Computed values

rev-vdW-DF2 run on orthorhombic stannous sulfide (SnS) [Imm2, #44] finished: crystal density = 4.695 g/cc, ⟨dNN⟩ = 2.610 Å, unit-cell edge length a = 4.087 Å, b-axis length = 12.68 Å, c = 4.117 Å, average of the 3 shortest interatomic distances from the Sn site = 2.753 Å [experimental value: SnS (orthorhombic, Pnma): density = 5.22 g/cm³ (298 K)]
r2SCAN+D3(BJ) run on BiAs7S12 [Pm] finished: crystal density = 4.147 g/cc, ⟨dNN⟩ = 2.315 Å, unit-cell edge length a = 11.00 Å, b-axis length = 3.586 Å, c = 11.35 Å, conventional unit cell angle β = 90.85 deg
DFT-PBEsol run on Hf2CrSi2 [C2/m] finished: crystal density = 9.777 g/cc, ⟨dNN⟩ = 2.479 Å, unit-cell edge length a = 10.12 Å, b-axis length = 3.729 Å, c = 9.498 Å, conventional unit cell angle β = 118.2 deg
DFT-r2SCAN run on Nb5MnPt4 [P4/mmm] finished: crystal density = 13.60 g/cc, ⟨dNN⟩ = 2.766 Å, unit-cell edge length a = 2.844 Å, c = 19.62 Å, average of the 12 shortest interatomic distances from the Pt site = 2.860 Å